Computed values

| crystal | space group | system | method | remark | result |
|---|---|---|---|---|---|
| Al2AuPtCa | P4/nmm | (100)-oriented surface, thickness t = 8.6 Å | r²SCAN+SOC | doubtful | near-Fermi-level density of states (DOS, window half-width ≈ 0.2 eV) 0.525 states/eV per atom |
| MgZrAg | - | (110) film, about 12 Å thick (on the ordered crystal's own axes), with Cu for the outermost Ag | HSE06 hybrid DFT | - | near-Fermi-level density of states (DOS, window half-width ≈ 0.2 eV) 0.430 states/eV per atom; spin polarisation near the Fermi level -17.44 %; largest atomic spin magnetic moment 0.479 Bohr magnetons |